DFT results

We ran PET-MAD-S 1.6+D3(BJ) (machine-learned potential) on WMoAs₂Br₂ [P3m1] ((0001) biaxial strain, ε = +1%) and found that its energy difference ΔE with respect to the unstrained lattice is 2.378 meV per atom and its mean in-plane normal stress in the tension-positive convention is 1.807 GPa.

We ran mBJ on Ag₃AsSe₃ [R3c] (under biaxial strain of +1.5% in the (0001) plane, other dimensions fixed) and found that its hole effective mass (harmonic mean over directions) is 0.492 m0.

When NaGaW₂O₈ [P3̄m1] is calculated with HSE06 hybrid DFT, the D_calc is 5.478 g/cm3, the average distance from each atom to its closest neighbor is 1.849 Å, the unit-cell edge length a is 5.660 Å, the cell parameter along the c axis is 6.428 Å and the ⟨d⟩ from the Ga site to its 6 NNs is 1.957 Å.

We ran LAK on NbVO₅ [Cc] (+3% [010] uniaxial strain, lateral dimensions fixed) and found that its hole effective mass (harmonic mean over directions) is 2.494 m0.

We ran PET-OMAD-S+D3(BJ) (machine-learned potential) on AgH₄WNSe₄ [I4̄] and found that its lowest zone-center optical phonon frequency (negative if imaginary) is -195.0 cm-1.

When SrTiV₂O₈ [P3̄m1] is calculated with PET-MAD-S 1.6+D3(BJ) (machine-learned potential), the bulk modulus is 80 GPa.

When CeRu₂BP [Cmcm] is calculated with PBEsol+U+SOC, the DOS within ~0.2 eV of EF is 1.116 states/eV per atom.

We ran DFT (PBEsol) on TiCoGe [P6̄2m] (at 10 GPa) and found that its reflectivity R(λ = 589 nm) is 56.11 %, its index of refraction at 589 nm is 3.610, its index of refraction at 193 nm is 1.874 and its absorption index k at 193 nm is 2.140.

When KRuO₃ [P2₁/m] is calculated with r2SCAN meta-GGA, the DOS within ~0.2 eV of EF is 0.309 states/eV per atom and the highest spin moment of any atom is 0.633 μ_B.

We ran HSE06 hybrid DFT on SrO [Pm3̄m] (at 15 GPa) and found that its calculated minimum direct energy gap is 4.278 eV. Measurements on SrO (NaCl type, Fm-3m) at ambient pressure find a smallest direct gap of 5.79 eV (single crystal, 2 K, direct gap at X point).

We ran r2SCAN meta-GGA on Pb₆S₂SeTe₃ [C2/m] ((001) biaxial strain, ε = +0.75%) and found that its unit-cell edge length a is 7.763 Å, its unit cell dimension b is 13.44 Å, its cell parameter along the c axis is 7.646 Å, its D_calc is 7.826 g/cm3, its average distance from each atom to its closest neighbor is 3.088 Å and its shortest center-to-vertex distance in the Pb coordination polyhedron is 3.034 Å.

We ran r2SCAN+D3(BJ) on In₂S₂Se [R3̄m] and found that its bulk modulus is 40 GPa.

When CdS [R3m] is calculated with r2SCAN meta-GGA, the me* is 0.16 m0. In experiments on CdS (phase not stated), the electron mass is 0.2 m_e (isotropic).

We ran BEEF-vdW on Fe6NiPtN2 [P4/mmm] (P4/mmm order with 33% unlike pairs) and found that its magnetic moment is 1.6 μB per atom.

We ran PET-OMat-S (machine-learned potential) on Sn6SSe4Te [P3m1] and found that its heat of formation is -0.4 eV atom⁻¹.

We ran DFT (PBEsol) on Ti₄TaAl₅ [P4/mmm] and found that its heat of formation is -0.4 eV atom⁻¹.